{"formula": "tetragonal Ga2Ca3O6", "sg": "I4/mmm", "xc": "DFT-r2SCAN", "volume [Å³/atom]": 12.2}
{"formula": "(111)-oriented cubic Rb2PoBr6 surface", "sg": "Fm-3m", "case": "6.2 Å thick", "xc": "DFT-PBEsol", "surface energy [J/m2]": 0.05}
{"formula": "monoclinic SnAlIr2Fe12", "sg": "P2/m", "xc": "MACE-MPA-0 (machine-learned potential)", "volume [Å³/atom]": 12.9}
{"formula": "Ag2SnSTe2", "sg": "Cmc21", "case": "(100) surface, 19.9 Å film", "xc": "PET-OMat-S (machine-learned potential)", "surface energy [J/m2]": 0.08}
{"formula": "WAl12", "sg": "Im-3", "case": "V substituting for W, 1 in 4", "xc": "DFT-r2SCAN", "remark": "doubtful", "density of states within about 0.4 eV of the Fermi level [states/eV per atom]": 0.353}
{"formula": "orthorhombic In2ZrHfN4", "sg": "Imma", "xc": "PET-MAD-S 1.6 (machine-learned potential)", "bulk modulus [GPa]": 197}
{"formula": "(100)-oriented monoclinic AlIn4P2Sb3 surface", "sg": "C2", "case": "4.9 Å thick", "xc": "HSE12s+SOC", "remark": "doubtful: the k-mesh, or the interpolation on it, may be too coarse", "electron affinity [eV]": 4.46}
{"formula": "TiPdZn2", "sg": "F-43m", "case": "(110) surface, 8.6 Å film", "xc": "r2SCAN+SOC", "surface energy [J/m2]": 1.65}
{"formula": "trigonal thallium hexafluorogermanate (Tl2GeF6)", "sg": "P-3m1", "case": "(11-20) face, 11.6 Å thick", "xc": "N12", "remark": "doubtful: it includes the strain energy of another functional's geometry", "surface energy [J/m2]": 0.12}
{"formula": "tetragonal LuLiS2", "sg": "I41/amd", "xc": "DFT-HSE06", "hole mass (harmonic mean over directions) [m_e]": 0.549}
{"formula": "triclinic As2OS2", "sg": "P1", "xc": "SevenNet-0+D3(BJ) (machine-learned potential)", "volume [Å³/atom]": 19.7}
{"formula": "rhombohedral Ga6PdPtBa2", "sg": "R-3m", "xc": "DFT-PBEsol", "volume [Å³/atom]": 22.0}